Computed values

compound; symmetry; case; theory; remark; result
zinc-blende gallium arsenide; -; W interstitial defect, charge +1, spin 1/2, about C3v symmetry, nucleus: Ga with 4 As at 2.37 to 2.48 Å and 1 W at 2.74 Å, 2.74 Å from the atom with the most spin; PBEsol on HSE06 geometries; -; spin density integrated over the atom's Voronoi cell 0.027 electrons
monoclinic zirconia; P21/c, no. 14; substitutional Ni on the Zr site, charge +1, spin 1/2, about C1 symmetry, nucleus: Ni with 6 O at 1.84 to 2.05 Å, part of the defect, 1.93 Å from the atom with the most spin; HSE06 hybrid DFT; a lower, rearranged state exists; "spin density integrated over the atom's Voronoi cell -0.051 electrons; s-projected spin magnetization within the atom's PAW sphere -0.003 electrons; integrated p spin density inside the atomic PAW sphere -0.005 electrons; d-orbital spin population in the atom's PAW sphere -0.044 electrons"
diamond cubic silicon; -; Bi-vacancy complex, charge +1, spin 1, about Cs symmetry, nucleus: Si with 4 Si at 2.36 to 2.37 Å, 3.83 Å from the atom with the most spin, mean of 2 alike; DD-PBE0 on HSE06 geometries; the ground state is unsure; spin density integrated over the atom's Voronoi cell 0.031 electrons
C-type yttrium oxide; -; substitutional N on the O site complexed with a missing Y atom, charge +1, spin 1/2, on the Y site with 6 O at a mean 2.28 Å, about C1 symmetry, nucleus: Y with 6 O at 2.22 to 2.44 Å and 1 N at 2.94 Å, 2.94 Å from the atom with the most spin; r2SCAN on HSE06 geometries; -; spin density integrated over the atom's Voronoi cell 0.008 electrons
monoclinic HfO2; P21/c; F on O's site next to Sr on Hf's site, charge 0, spin 1/2, on the O site with 3 Hf at a mean 2.08 Å, about C1 symmetry, nucleus: Hf with 7 O at 2.02 to 2.43 Å, 2.03 Å from the atom with the most spin; HSE06 hybrid DFT; this charge is never the stable one; "spin density integrated over the atom's Voronoi cell -0.015 electrons; s-projected spin magnetization within the atom's PAW sphere -0.001 electrons; integrated p spin density inside the atomic PAW sphere -0.001 electrons; d-orbital spin population in the atom's PAW sphere -0.015 electrons"
hexagonal gallium nitride; -; substitutional Sc on the Ga site complexed with substitutional Zn on the Ga site, charge 0, spin 1/2, about Cs symmetry, nucleus: Sc with 4 N at 2.06 Å, part of the defect, 5.05 Å from the atom with the most spin; DD-PBE0 on HSE06 geometries; -; spin density integrated over the atom's Voronoi cell 0.009 electrons
rutile tin dioxide; -; substitutional In on the Sn site complexed with a H interstitial defect, charge +1, spin 1/2, about C1 symmetry, nucleus: Sn with 6 O at 2.04 to 2.09 Å, 4.91 Å from the atom with the most spin; r2SCAN on HSE06 geometries; -; spin density integrated over the atom's Voronoi cell 0.000 electrons
4H-silicon carbide; P63mc, no. 186; substitutional P on the C site complexed with substitutional P on the Si site, 4H polytype, charge +1, spin 1/2, on the hexagonal site of C and the quasi-cubic site of Si, about Cs symmetry, nucleus: Si with 4 C at 1.87 to 1.91 Å, 3.11 Å from the atom with the most spin, mean of 2 alike; DD-PBE0 on HSE06 geometries; this charge is never the stable one; spin density integrated over the atom's Voronoi cell 0.014 electrons
α-quartz silica; -; substitutional P on the Si site complexed with substitutional S on the O site, charge 0, spin 1/2, about C1 symmetry, nucleus: P with 3 O at 1.59 to 1.63 Å and 1 S at 2.23 Å, part of the defect and with the most spin; r2SCAN on HSE06 geometries; this charge is never the stable one; spin density integrated over the atom's Voronoi cell 0.407 electrons
HfZrO4 (HZO); Pc, no. 7; substitutional Ta on the Hf site complexed with a H interstitial defect, polar orthorhombic phase, Hf and Zr in alternate (001) planes, charge -1, spin 1/2, about C1 symmetry, nucleus: Zr with 7 O at 2.03 to 2.27 Å, 3.42 Å from the atom with the most spin; PBEsol on HSE06 geometries; -; spin density integrated over the atom's Voronoi cell 0.022 electrons
cubic diamond (carbon); -; Be at a substitutional site complexed with a C self-interstitial, charge -1, spin 1/2, about C1 symmetry, nucleus: C with 2 C at 1.25 to 1.34 Å and 1 Be at 1.59 Å, part of the defect and with the most spin; r2SCAN on HSE06 geometries; this charge is never the stable one; spin density integrated over the atom's Voronoi cell 0.641 electrons
ZrSiO4 (zirconium silicate); I41/amd, no. 141; substitutional Y on the Zr site complexed with a H interstitial defect, charge -1, spin 1/2, about C1 symmetry, nucleus: Zr with 8 O at 2.16 to 2.35 Å and 1 H at 2.55 Å, with the most spin; HSE06 hybrid DFT; this charge is never the stable one; "spin density integrated over the atom's Voronoi cell 0.722 electrons; s-projected spin magnetization within the atom's PAW sphere 0.063 electrons; integrated p spin density inside the atomic PAW sphere -0.003 electrons; d-orbital spin population in the atom's PAW sphere 0.573 electrons; f-projected spin magnetization within the atom's PAW sphere 0.001 electrons"
MgO; Fm-3m; Al on Mg's site next to Ti on Mg's site, charge +1, spin 1, about C2v symmetry, nucleus: Ti with 6 O at 2.14 to 2.17 Å, part of the defect and with the most spin; PBEsol on HSE06 geometries; -; spin density integrated over the atom's Voronoi cell 1.557 electrons
beta-silicon nitride; P63/m, no. 176; antisite Si on the N sublattice complexed with substitutional Ti on the Si site, charge +3, spin 1, on the N site with 3 Si at a mean 1.74 Å, about Cs symmetry, nucleus: Si with 4 N at 1.70 to 1.79 Å, 3.13 Å from the atom with the most spin, mean of 2 alike; r2SCAN on HSE06 geometries; -; spin density integrated over the atom's Voronoi cell 0.004 electrons
β-gallium oxide; -; substitutional Sb on the Ga site, charge +1, spin 1/2, on the Ga site with 6 O at a mean 2.00 Å, about Cs symmetry, nucleus: O with 3 Ga at 1.89 to 2.15 Å and 1 Sb at 2.09 Å, 2.09 Å from the atom with the most spin; r2SCAN on HSE06 geometries; this charge is never the stable one; spin density integrated over the atom's Voronoi cell 0.076 electrons
θ-Al2O3; C2/m; Si on Al's site next to Si on Al's site, charge -1, spin 1/2, on the Al site with 4 O at a mean 1.77 Å and the Al site with 6 O at a mean 1.93 Å, about Cs symmetry, nucleus: Si with 3 O at 1.67 to 1.70 Å and 1 Si at 2.23 Å, part of the defect and with the most spin; r2SCAN on HSE06 geometries; this charge is never the stable one; spin density integrated over the atom's Voronoi cell 0.224 electrons